Computed values

TM gives BeCdGeO4 (I-4) a volume of 12 Å³/atom.
r2SCAN gives Ta4Mn (I4/m) a density of 15.57 g/cm³, a mean distance to the nearest neighbour of 2.685 Å, a lattice constant a of 7.281 Å, a lattice constant c of 3.133 Å and a mean distance from the Mn site to its 8 nearest neighbours of 2.685 Å.